{"formula": "carbon-doped Si3Ge (P-4m2) containing 2.5×10²⁰ cm⁻³ of substitutional C_Ge (2.08% of that sublattice)", "case": "atomically ordered alloy, neutral dopants on a regular lattice, r2SCAN cell of the dopant-free crystal, SOC off", "xc": "r²SCAN", "remark": "not checked against measurements", "energy of the conduction valley at 0.33 of the way from Γ to Z relative to the band edge (undoped host) [eV]": 0.189, "change on doping in the energy of the conduction valley at 0.33 of the way from Γ to Z relative to the band edge [eV]": -0.019}